Computed values

When ordered Hf₀.₂₅Zr₀.₇₅O₂ [P4̄m2] is calculated with GGA-PBEsol, the unit cell dimension a is 3.578 Å, the c-axis lattice parameter is 10.33 Å, the crystallographic density Dx is 7.285 g/cm^3 and the avg. NN distance rNN is 2.072 Å.